According to DFT-r2SCAN, the Ti-Nb-Fe-Ru compound Ti6Nb3FeRu2 in Cmmm (remark: doubtful: a missing or small moment may come from starting with too little spin, or none) has a density of states within about 0.4 eV of the Fermi energy of 0.794 states/eV per atom.